Calculated properties

## CoFe, (110) film, about 10 Å thick, with Ag for the outermost Fe
DFT (PBE) results
net magnetic moment: 1.62 μB/atom

## thortveitite-type O7Si2Y2, Al_Si, 1-in-6 replacement
DFT (PBEsol) results
lattice constant a: 6.811 Å
lattice constant b: 9.079 Å
lattice constant c: 4.792 Å
mean distance from the doped site to its 4 nearest neighbours: 1.754 Å
change in volume per atom: 1.615 %

## B33 NiZr (001), thickness t = 10.0 Å
DFT (PBEsol) results
surface energy: 2.12 J/m2

## STe8 (100) [No. 5], thickness t = 14.7 Å
HSE06@PBE results
calculated smallest direct gap: 0.925 eV

## Ge3S2SeSn3Te3 (010) [No. 8], thickness t = 6.2 Å
HSE06@PBE results
calculated band gap: 0.87 eV

## MnSe2Zn (10-10) [No. 164], thickness t = 6.5 Å
DFT-LDA results
remark: doubtful: it includes the strain energy of another functional's geometry
surface energy: 0.58 J/m2

## MgAgAs-type AuPbY
r2SCAN meta-GGA results
density of states within about 0.2 eV of the Fermi level: 0.053 states/eV per atom

## Fe6Mn (100) [No. 12], thickness t = 8.7 Å
r2SCAN meta-GGA results
remark: doubtful: it includes the strain energy of another functional's geometry
surface energy: 2.60 J/m2

## MoS2Te2W [No. 8]
SCAN results
remark: doubtful: it includes the strain energy of another functional's geometry
formation energy: -0.51 eV/atom

## Mg2Zn3S5 [R3m]
DFT (PBEsol) results
calculated smallest direct gap: 2.285 eV

## Al3InP4 [No. 215]
DFT (PBEsol) results
bulk modulus: 82 GPa

## rutile GeO2, neutral V_O, O-rich case, periodic cell with 24 atoms
DFT (PBEsol) results
formation energy: 4.67 eV

## As3Nb4P [No. 5], Mo_Nb (site 1 of 3), 1-in-16 replacement
r2SCAN meta-GGA results
substitution energy: 1.12 eV

## Na2LiS3 [Amm2]
DFT (PBEsol) results
hole mass (harmonic mean over directions): 0.873 m_e

## As3Ga2In2Sb (11-20) [No. 160], thickness t = 4.2 Å
PET-MAD-S 1.6 (machine-learned potential) results
surface energy: 0.47 J/m2

## Br6CdGe [No. 146], ultrathin sheet, 3 layers thick
r²SCAN+D3(BJ) results
remark: doubtful
electron affinity: 5.44 eV